First-principles data

Formula, Symmetry, System, Functional, Remark, Trapping energy [eV]
Sr2PO3N, Pnma, self-trapped electron, r2SCAN, no self-trapped carrier was found, 0.00